Simulation summary

compound; space group; case; theory; theoretical band gap [eV]
MgPd2Sb (110) surface; Fm-3m, No. 225; 6.8 Å slab; r2SCAN+SOC; 0.00